First-principles data

Calculations on the band of the bend of OH bonded to Si (mixed with the motion of the slab's own bonds; the higher in wavenumber of 2 such; 2 modes per cell) at the reacting site before the step O-H* + SiMe3Cl → O-SiMe2Cl* + CH4 on Q³ α-cristobalite SiO2(101) surface (4.9 SiOH nm⁻²) (slab model with a cell area of 1.6 nm²) with PBEsol (remark: such values missed their lab check in r2SCAN+rVV10) yield an intensity-weighted mean harmonic frequency of 991 cm^-1. Calculations on the band of the wag of NH2 bonded to Al (one mode per cell) at the reacting site after the step N-H* + HfCl4 → N-HfCl3* + HCl on AlN(10-10) slab with a single H adsorbed on every top-layer N and a single NH2 on every top-layer Al (slab model with a cell area of 0.9 nm²) with rev-vdW-DF2 (remark: the product may have lower forms; less sure, as it couples to atoms that were held) yield a harmonic frequency of 483 cm^-1. With r2SCAN+rVV10, we obtain for the band of the symmetric Si-Cl stretch of Cl bonded to Si (mixed with the Ge-Si stretch of Si bonded to three Cl and Ge; skeletal bend at Si bonded to three Cl and Ge; one mode per cell) at the reacting site after the step SiCl2(g) + Cl* → SiCl3* (at a surface Ge atom next to Ge) on Si(001)-(2×1):Cl surface (slab model with a cell area of 2.4 nm²) (remark: the product may have lower forms) a harmonic frequency of 510 cm^-1. With r2SCAN+rVV10, we obtain for the band of the antisymmetric C-H stretch of CH3 bonded to C (6 modes per cell) at the reacting site after the step O-H* + Hf(NEtMe)4 → O-Hf(NEtMe)3* + HNEtMe on dimerized Ge(100)-(2×1) slab with one Ge–OH and one Ge–H bond per dimer (all Ge–OH on the same side of the row) (slab model with a cell area of 1.3 nm²) (remark: the product may have lower forms) an intensity-weighted mean harmonic frequency of 3087 cm^-1, a fundamental frequency in the Morse oscillator model of 2958 cm^-1 and a harmonic freq. (deuterated, H → D) of 2286 cm^-1. Calculations on a Si_N-B_Si pair in β-silicon nitride [P63/m] (charge +2, C1 symmetry, local vibrational mode: the 2nd highest of 2, in a phonon gap) with RPBE at r2SCAN's lattice (remark: its lab check passed, but had no case like this; may lie within the host's longitudinal optical band) yield a harmonic vibrational frequency of 771 cm^-1. Calculations on a Sr_Hf-N_O pair in monoclinic hafnia [P21/c] (charge +3, at a 3-fold site of O, C1 symmetry, local vibrational mode: the 2nd highest of 2, mainly a stretch of O-N) with PBEsol at r2SCAN's lattice (remark: its lab check passed, but had no case like this) yield a harmonic vibrational frequency of 1153 cm^-1. With ωB97X-D3(BJ), we obtain for gaseous SrI2⁻ (doublet, anion of: strontium diiodide) a harmonic vibrational frequency of mode 1 of 3 (ascending order) of 33 cm^-1, a harmonic vibrational frequency of mode 2 of 3 (ascending order) of 137 cm^-1 and a harmonic vibrational frequency of mode 3 of 3 (ascending order) of 180 cm^-1. With HSE06 at r2SCAN's lattice, we obtain for C on O's site next to interstitial H in monoclinic ZrO2 [P21/c] (charge +1, at a 3-fold site of O, C1 symmetry, local vibrational mode: the highest of 3, mainly a stretch of C-H) a harmonic vibrational frequency of 3110 cm^-1. Calculations on C_Si in 4H-silicon carbide [P63mc] (4H polytype, charge 0, C3v symmetry, local vibrational mode: the highest of 3, mostly of atoms other than the defect's C, in a phonon gap) with HSE06 at r2SCAN's lattice (remark: its lab check passed, but had no case like this) yield a harmonic vibrational frequency of 734 cm^-1. With PBEsol, we obtain for the band of the bend of OH bonded to two Al (the higher in wavenumber of 2 such; one mode per cell) at the reacting site before the step O-H* + SiH3(NSi2H6) → O-SiH3* + disilazane on hydroxylated α-Al2O3(0001) (15.3 bridging OH/nm²) (slab model with a cell area of 1.4 nm²) (remark: such values missed their lab check in r2SCAN+rVV10) a harmonic frequency of 906 cm^-1. Calculations on an O_i-Al_Ga pair in IGZO [P2/m] (Ga and Zn ordered in rows, charge +2, C1 symmetry, local vibrational mode: the highest of 5) with HSE06 at r2SCAN's lattice (remark: its lab check passed, but had no case like this) yield a harmonic vibrational frequency of 1012 cm^-1. With PBEsol at r2SCAN's lattice, we obtain for a H_i-Ca_Ga pair in beta-gallium(III) oxide (charge 0, at a 6-fold site of Ga, C1 symmetry, local vibrational mode: the 3rd highest of 3, a bend or wag of H across its bond to O) a harmonic wavenumber for a supercell of 80 lattice sites with single-k-point sampling of 997 cm^-1.